We ran GGA-PBEsol on Ti2Ge5C7 (R3m) and found that its c13 is 84.01 GPa, its c33 is 353.9 GPa, its c44 is 57.39 GPa, its Poisson's ratio (Hill) is 0.278, its longitudinal wave velocity of the polycrystalline aggregate is 7.541 km/s and its polycrystalline shear wave velocity is 4.181 km/s.

When GaAl3As2Sb2 (P-4m2) is calculated with GGA-PBEsol, the c13 is 46.15 GPa, the c33 is 89.28 GPa, the c44 is 42.90 GPa, the Poisson's ratio (Hill) is 0.268, the Vickers hardness (empirical model) is 5.117 GPa and the longitudinal wave velocity of the polycrystalline aggregate is 4.942 km/s.